monoclinic Ca2NbN3 (No. 15) / GGA-PBEsol / computed band gap: 2.3 eV
orthorhombic RuW3Ni2Ag2Al8 (No. 69) / BEEF-vdW / computed band gap: 0.0 eV
monoclinic Cu2HgSiSeTe3 (No. 8), +2% (100) biaxial strain / HSE / computed band gap: 0.6 eV
In2Al2NAs3 (P3m1) / v2-sregTM / computed band gap: 0.0 eV
trigonal Mg3Nb6O11 (No. 164) / HSE / computed band gap: 1.2 eV
tetragonal Au7Al (No. 139) / vdW-DF / computed band gap: 0.0 eV
tetragonal HfWO4 (No. 109) / TPSS / computed band gap: 0.0 eV
hexagonal TaAg3Al2 (No. 194), at the lattice parameters of TaCu3Al2 / SOGGA11 / computed band gap: 0.0 eV
orthorhombic CaIrSiSn (No. 36), at 2 gigapascals / HISS (remark: doubtful: it relaxed to a cell whose proportions differ from the given one's by over 8%) / computed band gap: 0.0 eV
trigonal MoAl5 (No. 150) / DFT-LDA / computed band gap: 0.0 eV
trigonal In3GaN3Sb (No. 156), uniaxially strained by +1% along [0001] / rev-vdW-DF2 / computed band gap: 0.0 eV
monoclinic W2ZrS5Te (No. 8) / HSE06+D3 / computed band gap: 0.7 eV
orthorhombic Ta3B4 (No. 71) / r2SCAN+rVV10 / computed band gap: 0.0 eV
YZrPt2 (P4/mmm) / AM05 / computed band gap: 0.0 eV
monoclinic C4H8N2O4 (No. 12), under +3.6% shear between [100] and [010] / DFT-LDA / computed band gap: 2.8 eV
tetragonal Nb5Te2 (No. 139) / r²SCAN / computed band gap: 0.0 eV